crystal  system  theory  remark  result
gas-phase reaction InMe2(SiH3) → InMe(SiH3) + Me  -  a collision-limit estimate on CCSD(T)//PBE0-D3(BJ)  not checked against measurements  log10 of an upper bound on the high-pressure rate constant in s⁻¹ (200 °C) -11.4; log10 of an upper bound on the high-pressure rate constant in s⁻¹ (300 °C) -6.4; log10 of an upper bound on the high-pressure rate constant in s⁻¹ (400 °C) -2.8
gas-phase reaction Mo(CO)5(thf) → Mo(CO)5 + THF  thf: tetrahydrofuran  a collision-limit estimate on ωB97M(2)//PBE0-D3(BJ)  not checked against measurements  log10 of an upper bound on the high-pressure rate constant in s⁻¹ (200 °C) 6.0; log10 of an upper bound on the high-pressure rate constant in s⁻¹ (300 °C) 8.2; log10 of an upper bound on the high-pressure rate constant in s⁻¹ (400 °C) 9.8
the gas-phase reaction Pd(PF3)2 → Pd(PF3) + PF3  -  a collision-limit estimate on ωB97M-V//PBE0-D3(BJ)  not checked against measurements  log10 of an upper bound on the high-pressure rate constant in s⁻¹ (200 °C) 5.1; log10 of an upper bound on the high-pressure rate constant in s⁻¹ (300 °C) 7.3; log10 of an upper bound on the high-pressure rate constant in s⁻¹ (400 °C) 8.8
gas-phase reaction Ga(dmp) → Ga + dmp  dmp: 3-dimethylaminopropyl  a collision-limit estimate on ωB97M-V//PBE0-D3(BJ)  not checked against measurements  log10 of an upper bound on the high-pressure rate constant in s⁻¹ (200 °C) -14.1; log10 of an upper bound on the high-pressure rate constant in s⁻¹ (300 °C) -8.6; log10 of an upper bound on the high-pressure rate constant in s⁻¹ (400 °C) -4.7
gas-phase reaction [InMe]2 → 2 InMe  -  a collision-limit estimate on ωB97M(2)//PBE0-D3(BJ)  not checked against measurements; at the collision or kT/h limit  log10 of an upper bound on the high-pressure rate constant in s⁻¹ (200 °C) 13.0; log10 of an upper bound on the high-pressure rate constant in s⁻¹ (300 °C) 13.1; log10 of an upper bound on the high-pressure rate constant in s⁻¹ (400 °C) 13.1
gas-phase reaction CrCp(CO)2(NO) → CrCp(CO)(NO) + CO  -  a collision-limit estimate on ωB97M(2)//PBE0-D3(BJ)  not checked against measurements; far from the other functionals; a ground state's spin is unsure  log10 of an upper bound on the high-pressure rate constant in s⁻¹ (200 °C) -14.7; log10 of an upper bound on the high-pressure rate constant in s⁻¹ (300 °C) -8.8; log10 of an upper bound on the high-pressure rate constant in s⁻¹ (400 °C) -4.7
gas-phase reaction BMe2(OH) → BMe(OH) + Me  -  a collision-limit estimate on PBE0-D3(BJ)  not checked against measurements  log10 of an upper bound on the high-pressure rate constant in s⁻¹ (200 °C) -27.9; log10 of an upper bound on the high-pressure rate constant in s⁻¹ (300 °C) -19.8; log10 of an upper bound on the high-pressure rate constant in s⁻¹ (400 °C) -14.1
gas-phase reaction Cd(OH) → Cd + OH  -  a collision-limit estimate on r2SCAN-D4//PBE0-D3(BJ)  not checked against measurements  log10 of an upper bound on the high-pressure rate constant in s⁻¹ (200 °C) -2.1; log10 of an upper bound on the high-pressure rate constant in s⁻¹ (300 °C) 0.8; log10 of an upper bound on the high-pressure rate constant in s⁻¹ (400 °C) 2.9
gas-phase reaction BiCl2(NiPr2) → BiCl2 + NiPr2  -  a collision-limit estimate on ωB97M-V//PBE0-D3(BJ)  not checked against measurements  log10 of an upper bound on the high-pressure rate constant in s⁻¹ (200 °C) 0.0; log10 of an upper bound on the high-pressure rate constant in s⁻¹ (300 °C) 3.4; log10 of an upper bound on the high-pressure rate constant in s⁻¹ (400 °C) 5.9
gas-phase reaction GaH → Ga + H  -  a collision-limit estimate on r2SCAN-D4//PBE0-D3(BJ)  not checked against measurements  log10 of an upper bound on the high-pressure rate constant in s⁻¹ (200 °C) -14.6; log10 of an upper bound on the high-pressure rate constant in s⁻¹ (300 °C) -9.4; log10 of an upper bound on the high-pressure rate constant in s⁻¹ (400 °C) -5.7
gas-phase reaction ScCp2(hmds) → ScCp2 + hmds  hmds: bis(trimethylsilyl)amido  a collision-limit estimate on PBE0-D3(BJ)  not checked against measurements  log10 of an upper bound on the high-pressure rate constant in s⁻¹ (200 °C) -21.9; log10 of an upper bound on the high-pressure rate constant in s⁻¹ (300 °C) -14.2; log10 of an upper bound on the high-pressure rate constant in s⁻¹ (400 °C) -8.9
gas-phase reaction [Ga(NEt2)]2 → 2 Ga(NEt2)  -  a collision-limit estimate on PBE0-D3(BJ)  not checked against measurements  log10 of an upper bound on the high-pressure rate constant in s⁻¹ (200 °C) 10.4; log10 of an upper bound on the high-pressure rate constant in s⁻¹ (300 °C) 11.9; log10 of an upper bound on the high-pressure rate constant in s⁻¹ (400 °C) 13.0
gas-phase reaction NbI2 → NbI + I  -  a collision-limit estimate on r2SCAN-D4//PBE0-D3(BJ)  not checked against measurements  log10 of an upper bound on the high-pressure rate constant in s⁻¹ (200 °C) -21.4; log10 of an upper bound on the high-pressure rate constant in s⁻¹ (300 °C) -14.9; log10 of an upper bound on the high-pressure rate constant in s⁻¹ (400 °C) -10.3
gas-phase reaction [CuBr]2 → 2 CuBr  -  a collision-limit estimate on PBE0-D3(BJ)  not checked against measurements  log10 of an upper bound on the high-pressure rate constant in s⁻¹ (200 °C) -7.1; log10 of an upper bound on the high-pressure rate constant in s⁻¹ (300 °C) -3.0; log10 of an upper bound on the high-pressure rate constant in s⁻¹ (400 °C) -0.1
gas-phase reaction Ru(C2H4)(CO)4 → Ru(C2H4)(CO)3 + CO  -  a collision-limit estimate on ωB97M-V//PBE0-D3(BJ)  not checked against measurements  log10 of an upper bound on the high-pressure rate constant in s⁻¹ (200 °C) 3.1; log10 of an upper bound on the high-pressure rate constant in s⁻¹ (300 °C) 5.8; log10 of an upper bound on the high-pressure rate constant in s⁻¹ (400 °C) 7.6
gas-phase reaction HfF4(AsH3) → HfF4 + AsH3  -  a collision-limit estimate on r2SCAN-D4//PBE0-D3(BJ)  not checked against measurements; at the collision or kT/h limit  log10 of an upper bound on the high-pressure rate constant in s⁻¹ (200 °C) 13.0